{"compound": "In4AuNi2", "system": "(10-11)-oriented film, thickness t ≈ 7 Å (ordered-cell indices), Bi substitution at the outermost In sites", "method": "HSE06", "density of states within about 0.2 eV of the Fermi level [states/eV per atom]": 0.387}
{"compound": "Sn2VS2Se4", "space_group": "Cm, no. 8", "system": "2D sheet, layer count 2", "method": "HSEsol", "largest spin moment on one atom [μB]": 1.377}
{"compound": "CdZn3S3Se", "space_group": "P3m1", "system": "neutral Cd vacancy, 32-atom cell, from the pure elements", "method": "PBEsol", "formation energy [eV]": 3.37}
{"compound": "V7Ge", "space_group": "I4/mmm", "system": "(100) surface, 10.5 Å film", "method": "PET-MAD-S 1.6 (machine-learned potential)", "surface energy [J/m²]": 2.53}
{"compound": "Ba2GeBi2(010) slab", "space_group": "C2/m, no. 12", "system": "6.9 Å thick film", "method": "r2SCAN", "computed smallest direct gap [eV]": 0.362}
{"compound": "Ga3Al5As6Sb2", "space_group": "Cm", "system": "Si substituting for Sb (next to 3 Al and 1 Ga), 1 in 6", "method": "HSE06", "computed gap between filled and empty levels [eV]": 0.000}
{"compound": "In8Se3S", "space_group": "Cm", "method": "PET-MAD-S 1.6 (machine-learned potential)", "volume [Å³ per atom]": 26.4}
{"compound": "PdPtTi2Ge2", "space_group": "Pm, no. 6", "method": "r2SCAN", "lattice constant a [Å]": 7.266, "lattice constant b [Å]": 4.195, "lattice constant c [Å]": 13.91}